{"compound": "Sc4AsS3", "space_group": "I4/mmm", "system": "(100) surface, 10.4 Å film", "method": "PBEsol", "calculated band gap [eV]": 0.00}
{"compound": "Ca2Mg3Y", "space_group": "P4/mmm, tetragonal", "method": "HSE06", "calculated band gap [eV]": 0.00}
{"compound": "Zr2Ti3Ge4", "space_group": "P21/c, monoclinic", "system": "(100) slab, 13.0 Å thin film", "method": "HISS", "calculated band gap [eV]": 0.00}
{"compound": "PtPb2", "space_group": "I4/mcm", "system": "(100) surface, 13.9 Å film", "method": "rev-vdW-DF2", "calculated band gap [eV]": 0.00}
{"compound": "Heusler ZrNi2Ga", "space_group": "Fm-3m, cubic", "system": "(110) slab, 8.5 Å thin film", "method": "r2SCAN", "calculated band gap [eV]": 0.00, "measured": "bulk ZrNi2Ga (L2_1 Heusler, Fm-3m): band gap 0 eV (a metal, no gap)"}
{"compound": "Au6Ag2In", "space_group": "C2/m, monoclinic", "system": "(010) slab, 8.3 Å thin film", "method": "r2SCAN", "calculated band gap [eV]": 0.00}
{"compound": "Sc7Co2Se2", "space_group": "Imm2, orthorhombic", "system": "(010) slab, 20.7 Å thin film", "method": "HSE06", "calculated band gap [eV]": 0.00}
{"compound": "KHfO3", "space_group": "C2/m, monoclinic", "method": "TASK", "calculated band gap [eV]": 4.98}
{"compound": "Cs2AgVS4", "space_group": "Fddd, orthorhombic", "method": "LDA", "calculated band gap [eV]": 1.34}
{"compound": "Pt5Ag4", "space_group": "I4/mmm", "system": "(100) surface, 8.5 Å film", "method": "SG4", "calculated band gap [eV]": 0.00}
{"compound": "Ti3MnPd4", "space_group": "P4/mmm, tetragonal", "system": "(110) slab, 8.7 Å thin film", "method": "HISS", "calculated band gap [eV]": 0.00}
{"compound": "Pb3Zn2S2Te3", "space_group": "Cm", "system": "(010) surface, 4.1 Å film", "method": "HSE06", "calculated band gap [eV]": 2.25}
{"compound": "BaAg2GaGe", "space_group": "P4/nmm, tetragonal", "method": "HSEsol", "calculated band gap [eV]": 0.00}
{"compound": "PtHg", "space_group": "P4/mmm, tetragonal", "system": "(110) slab, 12.6 Å thin film", "method": "HSE06", "calculated band gap [eV]": 0.00}
{"compound": "LaAsP", "space_group": "P21/c, monoclinic", "method": "r2SCAN", "calculated band gap [eV]": 0.21}
{"compound": "L10 PdCd", "system": "(110) slab, 10.6 Å thin film", "method": "r2SCAN+rVV10", "calculated band gap [eV]": 0.00}